Computed values

1. bare cobalt(0001) versus amorphous SiO2, OH coverage 4.1 nm⁻², initial uptake of HfCl4 after the inhibitor butanal (100 Pa; a layer with a one-molecule gap in each cell wherever it stays), P_prec = 10 Pa: transition-state theory on r2SCAN+rVV10 (no better than guessing on published processes) (remark: this method missed its lab check on sticking probabilities; first steps on ideal surfaces, not a film's selectivity; one patch of a glass that a learned potential made; the slab has a lower form; this approach missed its lab check on selectivity; uptake on Co(0001) is rough) log10 of the ratio of the uptake rate on Co(0001) to that on SiO2 at 150 °C -8.1, log10 of the ratio of the uptake rate on Co(0001) to that on SiO2 at 250 °C -7.4